First-principles data

Q: What does SG4 give for ScAgCuIn (F-43m) ((001) plane strained biaxially by +2%, remaining dimensions unchanged)?
A: The DOS near E_F (about ±0.2 eV) is 0.394 states/eV per atom, the average electron speed at the Fermi level is 5.873 10⁵ m/s, the E_strained − E_unstrained is 8.594 meV per atom and the average in-plane stress (σ_xx + σ_yy)/2 (tensile > 0) is 3.936 GPa.